First-principles data

lithium yttrium ruthenium oxide (LiY2RuO6) [C2/m], at 20 GPa / WC / maximum atom-resolved spin moment: 1.791 μ_B
Ba3GeTe4 [P4/mmm] / WC / mh* (harmonic average over directions): 0.437 m_0
BaCaZn2 [R3m] / PBEsol / softest optical mode frequency at q = 0 (negative if unstable): 62.82 cm^-1
titanium zirconium oxide (Ti2Zr2O) [P4/mmm], on the lattice of Hf2Zr2O / BEEF-vdW / C33: 94.98 GPa / C44: 64.18 GPa / Poisson's ratio (Hill): 0.250 / longitudinal wave velocity of the polycrystalline aggregate: 5.414 km s⁻¹ / aggregate shear-wave velocity VS: 3.124 km s⁻¹ / Debye characteristic temperature from elastic data: 389.1 K
Ta-V-Co compound Ta5VCo10 [Immm], +3% biaxial strain in the (001) plane / r2SCAN (remark: doubtful: it relaxed to a cell whose proportions differ from the given one's by over 8%) / average DOS within approximately ±0.4 eV of the Fermi level: 0.567 states/eV per atom / electron spin polarization in an energy window around EF: 37.03 % / maximum atom-resolved spin moment: 1.729 μ_B / strain-induced change in total energy: 24.41 meV/atom / average in-plane stress (tensile positive): 9.433 GPa
Ni5InAs [P4/mmm] / LAK / average DOS within approximately ±0.2 eV of the Fermi level: 0.207 states/eV per atom
Ag3AsSe4 [P-43m] / r2SCAN / bulk modulus B0: 51 GPa
aluminum tin iodide (Al2SnI6) [R3], on the lattice of Ga2SnI6 / PBEsol+D3(BJ) / calculated minimum vertical band gap: 2.208 eV
rubidium magnesium cadmium fluoride (Rb2MgCdF6) [Fm-3m], -1% biaxial strain in the (001) plane / HSE06 / density: 4.605 g/cc / mean NN distance: 2.217 Å / shortest Rb–neighbor distance in the first coordination shell: 2.981 Å / largest Rb–ligand distance in the first coordination shell: 3.006 Å / εzz (z normal to the (001) plane): 0.669 %
silver titanium fluoride (Ag3TiF7) [Cm] / HSE06 / calculated minimum vertical band gap: 3.192 eV
Nb3V2W3 [Immm] / HISS / cell volume per atom: 16 A^3/atom
Au-Cd-Ga compound AuCd5Ga4 [R-3m] / PET-MAD-S 1.6 (machine-learned potential) / C44: 9.64 GPa / Poisson's ratio (Hill): 0.433 / longitudinal wave velocity of the polycrystalline aggregate: 2.842 km s⁻¹ / aggregate shear-wave velocity VS: 0.975 km s⁻¹ / Debye characteristic temperature from elastic data: 122.0 K